Calculated properties

We ran EAM (force field) on AgW3 in P2/m (-3% uniaxial deformation along [010], cell otherwise fixed) and found that its energy relative to the unstrained cell is 19.86 meV/atom and its uniaxial stress, positive in tension is -12.88 GPa.

When WO3 in Cmcm (+0.8% (010) biaxial strain) is calculated with vdW-DF-cx, the energy relative to the unstrained cell is 1.857 meV/atom and the mean in-plane stress, positive in tension is 2.623 GPa.

We ran GFN1-xTB (tight binding) on AlGa3N4 in P3m1 (uniaxial [0001] strain of -0.8%) and found that its energy relative to the unstrained cell is 0.444 meV/atom and its uniaxial stress, positive in tension is -1.405 GPa.

When GeScSbTe4 in R3m (-0.8% (0001) biaxial strain) is calculated with rev-vdW-DF2, the energy relative to the unstrained cell is 0.929 meV/atom and the mean in-plane stress, positive in tension is -0.581 GPa.

When GaAgSeS in I2_12_12_1 ((001)-plane biaxial strain: -3%, cell clamped out of plane) is calculated with r²SCAN (remark: doubtful), the energy relative to the unstrained cell is 19.80 meV/atom.

We ran r²SCAN on ZrHf5N6 in P-6m2 (-3% (0001) biaxial strain) (remark: doubtful) and found that its energy relative to the unstrained cell is 46.24 meV/atom.

When Ti2Zr2HfN5 in R3m (-1.5% (0001) biaxial strain) is calculated with GGA-PBEsol (remark: doubtful), the energy relative to the unstrained cell is 7.807 meV/atom.

We ran SevenNet-0+D3(BJ) (machine-learned potential) on Sn2CdMgO6 in R3 ((0001)-plane biaxial strain: +1%, cell clamped out of plane) and found that its energy relative to the unstrained cell is 2.894 meV/atom and its mean in-plane stress, positive in tension is 3.660 GPa.

We ran MACE-MPA-0 (machine-learned potential) on GeSi2 in P-3m1 (+1.2% (0001) biaxial strain) and found that its energy relative to the unstrained cell is 3.340 meV/atom and its mean in-plane stress, positive in tension is 2.046 GPa.

When GeSiO4 in C2 (-4.5% uniaxial strain along [001], other dimensions held) is calculated with MACE-MPA-0 (machine-learned potential), the energy relative to the unstrained cell is 5.698 meV/atom and the uniaxial stress, positive in tension is -2.525 GPa.

When layered perovskite RuSr2O4 (+3% (100) biaxial strain) is calculated with PET-OMat-S (machine-learned potential), the energy relative to the unstrained cell is 16.60 meV/atom and the mean in-plane stress, positive in tension is 5.968 GPa.

When NaKH2S2 in Pm (-0.5% (001) biaxial strain) is calculated with PET-OMat-S (machine-learned potential), the energy relative to the unstrained cell is 0.042 meV/atom and the mean in-plane stress, positive in tension is -0.070 GPa.